## Ga2Al6N7P (P3m1), Zn substituting for Ga (next to 1 N), 25% Zn
r2SCAN results
electronic DOS in a window of about ±0.4 eV centered on the Fermi energy: 0.047 states/eV per atom

## K8Na3Tl13 (R-3m)
r2SCAN results
remark: doubtful: the average over energy may be far from the value at the Fermi level itself, and can even change the other way
electronic DOS in a window of about ±0.4 eV centered on the Fermi energy: 0.434 states/eV per atom

## Zr₃Ir₄ (R3̄, No. 148), iridium-site platinum (Pt_Ir) (14-fold site), 1 in 16
BEEF-vdW results
electronic DOS in a window of about ±0.4 eV centered on the Fermi energy: 0.614 states/eV per atom

## L10 NiFe (P4/mmm, No. 123)
PBEsol results
electronic DOS in a window of about ±0.4 eV centered on the Fermi energy: 0.832 states/eV per atom
spin polarization P close to the Fermi level: -20.95 %
largest local magnetic moment (spin contribution): 2.567 μB
experiment: Fe0.5Ni0.5 (alloy, Fm-3m): ordered moment 2.54 μB (single crystal, for Fe, 300 K, disordered, neutron scattering)

## W (Im-3m), Al substituting for W, 1 in 32
PBEsol results
electronic DOS in a window of about ±0.4 eV centered on the Fermi energy: 0.428 states/eV per atom

## KReBr₆ (R3̄, No. 148)
r2SCAN results
electronic DOS in a window of about ±0.4 eV centered on the Fermi energy: 0.463 states/eV per atom
spin polarization P close to the Fermi level: 86.61 %
largest local magnetic moment (spin contribution): 1.793 μB

## WC-type niobium(III) nitride, niobium-site scandium (Sc_Nb), 1 in 18
HSE06 results
electronic DOS in a window of about ±0.4 eV centered on the Fermi energy: 0.213 states/eV per atom

## SrAgIn₂Sn (I4mm, No. 107)
PBEsol results
electronic DOS in a window of about ±0.4 eV centered on the Fermi energy: 0.258 states/eV per atom

## ScPd (Pm3̄m, No. 221)
vdW-DF2 results
electronic DOS in a window of about ±0.4 eV centered on the Fermi energy: 0.784 states/eV per atom

## Sr₅Al₆ (P6̄m2, No. 187), neutral strontium-site vacancy (V_Sr) (14-fold site), 33-atom cell
r2SCAN results
electronic DOS in a window of about ±0.4 eV centered on the Fermi energy: 0.603 states/eV per atom

## Pd₂Sn (Pnma, No. 62)
MS-B86bl results
electronic DOS in a window of about ±0.4 eV centered on the Fermi energy: 0.345 states/eV per atom

## AuAg₁₄Bi (Amm2, No. 38), neutral silver-site vacancy (V_Ag) (site 5 of 7), 32-atom cell
HSE06 results
electronic DOS in a window of about ±0.4 eV centered on the Fermi energy: 0.264 states/eV per atom

## MnNi₂Al₄ (R3̄m, No. 166), nickel-site silver (Ag_Ni), 1 in 8
PBEsol results
electronic DOS in a window of about ±0.4 eV centered on the Fermi energy: 0.548 states/eV per atom
spin polarization P close to the Fermi level: -47.13 %
total magnetic moment per cell: 5.905 μB
largest local magnetic moment (spin contribution): 1.965 μB

## SrNiSi (P4/nmm, No. 129), neutral strontium-site vacancy (V_Sr), 24-atom cell
HSE12s results
electronic DOS in a window of about ±0.4 eV centered on the Fermi energy: 0.575 states/eV per atom

## Hf₂TaS₄Se₂ (P3̄m1, No. 164), sulfur-site tellurium (Te_S) (site 1 of 2), 25% Te
HSE12s results
electronic DOS in a window of about ±0.4 eV centered on the Fermi energy: 0.287 states/eV per atom

## Mg₆AuZn (C2/m, No. 12)
MS-B86bl results
electronic DOS in a window of about ±0.4 eV centered on the Fermi energy: 0.331 states/eV per atom

## C15b MgPrNi₄
r2SCAN results
electronic DOS in a window of about ±0.4 eV centered on the Fermi energy: 1.180 states/eV per atom
spin polarization P close to the Fermi level: 64.19 %
largest local magnetic moment (spin contribution): 1.941 μB

## Fe₃CoAl₄ (P4/mmm, No. 123)
BEEF-vdW results
electronic DOS in a window of about ±0.4 eV centered on the Fermi energy: 0.934 states/eV per atom
spin polarization P close to the Fermi level: -54.62 %
largest local magnetic moment (spin contribution): 0.735 μB

## Nb4Cr4CN3 (Amm2), O substituting for N (site 2 of 2), 1 in 6
PBEsol results
electronic DOS in a window of about ±0.4 eV centered on the Fermi energy: 0.406 states/eV per atom

## RbUAuSe₃ (Cmcm, No. 63)
PBEsol results
electronic DOS in a window of about ±0.4 eV centered on the Fermi energy: 1.017 states/eV per atom
spin polarization P close to the Fermi level: 99.15 %
largest local magnetic moment (spin contribution): 1.918 μB

## V₂WSi₆ (C222, No. 21), neutral tungsten-site vacancy (v_W), 36-atom cell
r²SCAN+rVV10 results
electronic DOS in a window of about ±0.4 eV centered on the Fermi energy: 0.386 states/eV per atom

## tantalum disulphide, sulfur-site nitrogen (N_S) in a sheet, 7.14% N
r²SCAN+SOC results
remark: doubtful: the average over energy may be far from the value at the Fermi level itself, and can even change the other way
electronic DOS in a window of about ±0.4 eV centered on the Fermi energy: 0.252 states/eV per atom

## Sr₂Ag₅Ga₃ (P4̄m2, No. 115)
HSE06 results
electronic DOS in a window of about ±0.4 eV centered on the Fermi energy: 0.277 states/eV per atom

## La₅Zn₃ (P4/mmm, No. 123), zinc-site gallium (Ga_Zn) (site 1 of 2), 1 in 12
r2SCAN results
electronic DOS in a window of about ±0.4 eV centered on the Fermi energy: 1.005 states/eV per atom

## niobium(IV) sulfide (P4₂/mnm, No. 136)
LDA results
electronic DOS in a window of about ±0.4 eV centered on the Fermi energy: 0.580 states/eV per atom

## Sr₄TiCoO₈ (Cmmm, No. 65)
PBEsol results
electronic DOS in a window of about ±0.4 eV centered on the Fermi energy: 0.320 states/eV per atom
spin polarization P close to the Fermi level: -71.46 %
largest local magnetic moment (spin contribution): 0.700 μB

## TiAgCu₄ (F4̄3m, No. 216)
r²SCAN+SOC results
electronic DOS in a window of about ±0.4 eV centered on the Fermi energy: 0.577 states/eV per atom

## BaPtGa₂ (R3̄m, No. 166), barium-site strontium (Sr_Ba), 1 in 8
r2SCAN results
electronic DOS in a window of about ±0.4 eV centered on the Fermi energy: 0.640 states/eV per atom

## Nb₂Rh₃Ni₃ (Pmmm, No. 47)
r2SCAN results
electronic DOS in a window of about ±0.4 eV centered on the Fermi energy: 0.604 states/eV per atom

## MgPd₆Zn₅ (Cmmm, No. 65), neutral zinc-site vacancy (V_Zn) (site 3 of 3), 36-atom cell
HSE06 results
electronic DOS in a window of about ±0.4 eV centered on the Fermi energy: 0.189 states/eV per atom

## Pt₆Zn₈Al (R3̄, No. 148), neutral hydrogen interstitial (Hᵢ), 30-atom cell
r2SCAN results
electronic DOS in a window of about ±0.4 eV centered on the Fermi energy: 0.350 states/eV per atom

## nickel monoselenide (P6₃/m, No. 176)
HSE06 results
electronic DOS in a window of about ±0.4 eV centered on the Fermi energy: 0.399 states/eV per atom